Computed values

Crystal	Space group	System	Theory	Remark	Result
rutile TiO2 with 2 Ti replaced by Al and 1 oxygen vacancy in a supercell of 16 formula units	-	most stable configuration found, (110)-oriented film, +1% in-plane biaxial strain, Cm symmetry, axes of the ideal rutile cell, a ≤ b, monodomain, fixed strain, 0 K	r2SCAN+rVV10 with PBEsol's Born charges and ε∞	this method missed its lab check; the rutile cell can't hold a distortion that may lower it; for one orientation of the dopants; the cell is polar, so this may be a frozen ferroelectric's response; undoped rutile TiO2 comes out much too soft	minimum eigenvalue of the total (electronic + ionic) dielectric tensor 72.0; intermediate principal static dielectric constant 113; largest principal static dielectric constant 220
monoclinic hafnia	P2_1/c	Na-on-Hf substitution (Na_{Hf}), spin state with total moment 3 μB for defect charge +2 and 2 μB for defect charge +1	r2SCAN	the spin is unsure; the same atoms are lower as another defect; one charge would lose its carrier to a band; the host itself traps this carrier about as well; this method missed its lab check	double donor level (2+/+) above E_v -0.21 eV; double donor level (2+/+) below E_c 4.80 eV
Ti_Rh defect 0.2 Å beneath the Al/Rh-terminated (110) surface of RhAl	-	-	RPBE on rescaled rev-vdW-DF2 geometries	the same calculation in rev-vdW-DF2 missed its lab check on pure metals	substitution energy of Ti for Rh relative to bulk Ti and bulk Rh 1.71 eV; segregation energy relative to the equivalent site 4.3 Å below the surface (negative if this site is favored) -0.61 eV
gas-phase reaction ZrCp(OH)3 → ZrCp(OH)2 + OH	-	-	PBE0-D3(BJ)	not checked against measurements	enthalpy of bond dissociation at 298 K 475.3 kJ mol⁻¹; molar reaction entropy Δ_rS_m at 298 K and 1 bar 122 J/(mol K)
Cs single atom on freestanding 1H-MoS2 (monolayer) with a 21.8° tilt grain boundary of 5-7 dislocation cores and Mo-Mo bonds	-	relaxed adsorption geometry	r2SCAN+rVV10	-	Bader effective charge of Cs, positive for electron loss 0.89 e; Hirshfeld moment on Cs 0.00 Bohr magnetons; total magnetic moment 1 Bohr magnetons; r_min(Cs–S) 3.41 angstrom
Si-terminated TiSi(210) (lattice constants b < c < a) with adsorbed TiI4	-	-	rev-vdW-DF2	this method missed its lab check	adsorption energy E_ads (negative = bound) -3.12 eV; formation energy relative to Ti(s), HI(g) and H2(g) -7.61 eV
OsAl	Pm-3m	Al vacancy defect (Vac_{Al})	RPBE + defect scattering theory	not checked against measurements; spin-orbit coupling would change it	dilute-limit defect resistivity per at.% 5.89 μΩ cm per at.%
MoOCl2(ads) on Mo5Si3(110) with Si termination	-	-	rev-vdW-DF2	this method missed its lab check on binding energies	harmonic Gibbs free energy of adsorption at 10 Pa and 200 °C -2.47 eV; harmonic Gibbs free energy of adsorption at 10 Pa and 300 °C -2.16 eV; harmonic Gibbs free energy of adsorption at 10 Pa and 400 °C -1.84 eV
aqueous cleavage of the Sb-O bond of Sb(OH)2-OSb(OH)2 (a cluster model of the native oxide of a III-V compound of Sb) by HF2⁻	-	associative pathway, 3 additional explicit waters, etchant concentration 1 mol/L	B3LYP-D4/C-PCM	this method missed its lab check	ΔG(lower → upper point) at T = 25 °C using the barrier-determining pair from ωB97M-V 20.2 kJ mol⁻¹
gaseous CF3C(O)OC(O)CF2	-	-	ωB97M-V//ωB97X-D3(BJ)	not checked against measurements	adiabatic ionization potential with rearrangement of the cation 8.05 eV
gaseous SiI3	-	name: triiodosilyl radical	ωB97M-V//ωB97X-D3(BJ)	-	energy of the relaxed cation relative to the cation at the neutral geometry -0.88 eV; ΔE for anion relaxation from the neutral equilibrium structure -0.91 eV
interstitial O in a stack of amorphous HfO2 between Pt(111) electrodes	-	1.9 Å from the electrode's outer plane at interface 2, 9.9×10¹³ per cm²	PBEsol	one site in one model; includes a wider rearrangement of the stack; only its sign was checked against measurements	ΔΦ_B,n (> 0 when the effective work function increases) 0.42 eV